Simulation summary

According to r²SCAN+U, CoTa3(PO4)6 in P1, #1 has a net magnetization of 0.098 T.
At the r²SCAN+rVV10 level, Rb2Pu2TiSe6 in C2/m, #12 shows a net magnetization of 0.34 T.
At the r2SCAN level, Li2AgIrCl8 in P-1, #2 shows a net magnetization of 0.019 T and a spin polarization at E_F of -61 %.
According to r2SCAN, Sr4N2F5 in Immm, #71 has a net magnetization of 0.061 T and a spin polarization at E_F of -100 %.
According to r2SCAN, Pu2N2F in C2/m, #12 has a net magnetization of 1.36 T.
According to r2SCAN, Sc3Pu(BO3)4 in C2, #5 has a net magnetization of 0.27 T.
At the r²SCAN+U level, (NH4)2NaVF6 in C2/m, #12 shows a net magnetization of 0.16 T.
At the r²SCAN+U+rVV10 level, KPbMnCl6 in C2/c shows a net magnetization of 0.18 T.
According to r2SCAN, NiRh3Zn2 in Cmmm, #65 has a net magnetization of 0.36 T and a spin polarization at E_F of 1 %.
According to r2SCAN, Na2NpPuN4 in P2/m has a net magnetization of 0.49 T.
According to r2SCAN, SrVOSe2 in C2/m, #12 has a net magnetization of 0.13 T and a spin polarization at E_F of 80 %.
At the r²SCAN+U level, Na2AgPuBr6 in P21/c shows a net magnetization of 0.20 T.